Calculated properties

Q: What does DD-r²SCANH give for KAlSeTe (space group No. 24) (under uniaxial strain of +1.2% in the [010] direction)?
A: The computed minimum direct energy gap is 4.106 eV.